formula	space group	case	theory	result
InGaSb2	P3m1	(11-20) surface, 6.7 Å film	DFT (PBEsol)	surface energy γ 0.43 J/m2
Ru3Mo	No. 194	Vac(Ru)^{0}, periodic cell with 24 atoms	DFT-LDA	average DOS within approximately ±0.4 eV of the Fermi level 0.968 states/eV per atom
AgRbB2F8	No. 38	-	PET-MAD-S 1.6+D3(BJ) (machine-learned potential)	ΔHf -2.86 eV/atom
CoLiO2	No. 186	(11-20) surface, film 5.7 angstroms in thickness	DFT (PBE)	surface energy γ 1.84 J/m2